DFT results

[SevenNet-l3i5 (machine-learned potential)] CoPd3 (space group No. 123), at 8 GPa: average volume per atom = 13.7 Å³ per atom
[PBE] cubic BaTiO3 (space group No. 221), (111) plane strained biaxially by +2.4%: calculated minimum direct band gap = 1.647 eV; vs measured: unstrained BaTiO3 (Pm-3m): band gap 3.41 eV (thermal gap from high-temperature equilibrium conductivity (above 600 C), conductivity minimum vs PO2)